Simulation summary

B2 MgPd, +1% [001] uniaxial strain; PET-MAD-S 1.6 (machine-learned potential); softest optical mode frequency at q = 0 (negative if unstable): 239.1 cm⁻¹
AuZn3 (space group Pm-3m); PW91; c44: 40.43 GPa; Voigt-Reuss-Hill Poisson ratio ν_VRH: 0.368; longitudinal sound speed in the polycrystalline material: 4.154 km s⁻¹; polycrystalline shear wave velocity: 1.897 km s⁻¹; Θ_D (elastic): 258.9 K
BiSb5Te9, sheet, +2% uniaxial strain along a shortest lattice vector; WC; calculated minimum direct band gap: 0.835 eV
ordered NaTa0.5Nb0.5O3 (space group C2); r²SCAN; volume per atom: 13 Å^3/atom
LiTi2Se4 (space group Fd-3m); PBEsol; volume per atom: 21 Å^3/atom
Sr2MnOsO6 (space group P4/mmm); PBE; electronic DOS in a window of about ±0.2 eV centered on the Fermi energy: 0.442 states/eV per atom; spin polarisation in the vicinity of the Fermi level: 33.29 %; largest local magnetic moment (spin contribution): 3.190 μB
MnCo3 (space group P-6m2); MEAM (force field); softest optical mode frequency at q = 0 (negative if unstable): 96.11 cm⁻¹
SnGe2SiO8 (space group C2); PET-OMat-S (machine-learned potential); volume per atom: 16 Å^3/atom
Rb4CuPBr3 (space group P-6m2), external pressure of 0.5 GPa; PBE; volume change: -3.827 %
WO2 (space group R3m); SCAN; calculated bandgap: 1.1 eV
NiFe (space group P4/mmm), applied [001]–[110] shear of +6.75%; PET-OMat-S (machine-learned potential); energy difference ΔE with respect to the unstrained lattice: 13.00 meV/atom; σ_shear: 5.586 GPa
Sm2Te3 (space group Pnma); LDA; electronic DOS in a window of about ±0.4 eV centered on the Fermi energy: 2.855 states/eV per atom; spin polarisation in the vicinity of the Fermi level: 88.38 %; largest local magnetic moment (spin contribution): 5.471 μB